Computed values

Compound; Space group; Case; Method; Remark; Isotropic ⁹¹Zr hyperfine coupling a [MHz]
monoclinic ZrO₂; #14; O monovacancy adjacent to Ti on the Zr site, charge 0, spin 1, on the O site with 3 Zr at a mean 2.09 Å, about C1 symmetry, nucleus: Zr with 6 O at 2.04 to 2.16 Å, 4.14 Å from the atom with the most spin; r²SCAN on HSE06 geometries; "hardly checked against measurements for such a metal; the isotropic part is numerically unsure by about 3 MHz; the isotropic part lacks core polarization; in a test radical the isotropic part was over 25% off the all-electron value"; -19.9